[MS-PBEl] PbSnZnTe3 (I4mm): E_form = -0.2 eV per atom